Simulation summary

| compound | case | method | remark | transition level above valence band of orthorhombic Hf0.5Zr0.5O2 (0/-1) [eV] | transition level above valence band of orthorhombic Hf0.5Zr0.5O2 (-1/-2) [eV] |
|---|---|---|---|---|---|
| interstitial O near the interface of orthorhombic Hf0.5Zr0.5O2(100) on amorphous SiO2 | 0.4 Å into the orthorhombic Hf0.5Zr0.5O2 from interface 2, bonded to 1 Hf + 1 Si + 1 Zr at charge +2, bonded to 1 Hf + 1 Si + 1 Zr at charge -2 | TASK | one site in one model; a metastable level in HSE06; the defect moves or rebonds away from this site; the same calculation in HSE06 missed its lab check | 2.58 | 0.81 |